Simulation summary

| Formula | Symmetry | Case | Functional | Remark | Result |
|---|---|---|---|---|---|
| L12 LaPd3 | Pm-3m | (111) surface, 7.2 Å film | r2SCAN | - | density of states within about 0.2 eV of the Fermi level 0.439 states/eV per atom |
| δ′-niobium(III) nitride | - | - | PBEsol | - | density of states within about 0.2 eV of the Fermi level 0.201 states/eV per atom; mean Fermi velocity 4.716 10⁵ m/s |
| cobalt metal (Co) | - | thin film exposing the (110) face, around 8 Å in thickness | PBE+rVV10L | - | density of states within about 0.2 eV of the Fermi level 1.127 states/eV per atom; spin polarisation near the Fermi level -74.48 %; largest spin moment on one atom 1.830 μB |
| HfTiCu2Ge2 | I4mm | - | PBE | - | density of states within about 0.2 eV of the Fermi level 0.327 states/eV per atom |
| Nb3V | Pmma | - | PBEsol | - | density of states within about 0.2 eV of the Fermi level 1.427 states/eV per atom; shear modulus (Hill average) 35.71 GPa; Young's modulus (Hill average) 100.6 GPa; Poisson's ratio (Hill average) 0.408; longitudinal speed of sound in a polycrystal 5.263 km/s; transverse speed of sound in a polycrystal 2.070 km/s |
| AuTl2(101) | I4/mcm | 8.9 Å thin film | PBE | - | density of states within about 0.2 eV of the Fermi level 0.401 states/eV per atom |
| HfMoP(10-10) | P-62m | 12.0 Å thin film | PBE | doubtful | density of states within about 0.2 eV of the Fermi level 0.560 states/eV per atom |
| rock-salt indium mononitride(001) | Fm-3m | 20.9 Å thin film | WC | - | density of states within about 0.2 eV of the Fermi level 0.047 states/eV per atom |
| MoPt2 | - | thin film exposing the (001) face, around 12 Å in thickness | PBEsol | - | density of states within about 0.2 eV of the Fermi level 0.834 states/eV per atom |
| 6R-TaS2 | R3m | sheet, 3 layers | PBE+D3(BJ) | - | density of states within about 0.2 eV of the Fermi level 0.611 states/eV per atom |
| Co2CuAl(001) | C2/c | 4.1 Å thin film | r2SCAN | - | density of states within about 0.2 eV of the Fermi level 0.583 states/eV per atom; spin polarisation near the Fermi level -50.23 %; largest spin moment on one atom 1.882 μB |
| PdNi | R-3m | (10-10) surface, 6.1 Å film | PBEsol | - | density of states within about 0.2 eV of the Fermi level 1.611 states/eV per atom; spin polarisation near the Fermi level -72.51 %; largest spin moment on one atom 0.861 μB |